First-principles data

* amorphous Si74C26 at 2.487 g/cm³: r²SCAN (remark: a learned potential made the glass) ε_s 15.7
* amorphous Si34.1Zr2.2O45.9N17.8: r²SCAN (remark: a learned potential made the glass) ε_s 5.57
* amorphous K-doped SiO2 (21 cation % K): r²SCAN (remark: a learned potential made the glass) ε_s 5.39
* amorphous Si-Al-La-Zn-O (cation ratio Si:Al:La:Zn = 66:21:7:6): r²SCAN (remark: a learned potential made the glass) ε_s 5.86
* amorphous La-Te-O (cation ratio La:Te = 29:71): r²SCAN (remark: a learned potential made the glass) ε_s 22.1
* amorphous Ti-Ta-Ba-O (cation ratio Ti:Ta:Ba = 45:38:17): r²SCAN (remark: a learned potential made the glass) ε_s 24.7
* amorphous Si-Sr-Ti-O (cation ratio Si:Sr:Ti = 70:15:15): r²SCAN (remark: a learned potential made the glass) ε_s 6.96
* amorphous Si61Ba30P9 oxide: r²SCAN (remark: a learned potential made the glass) ε_s 7.52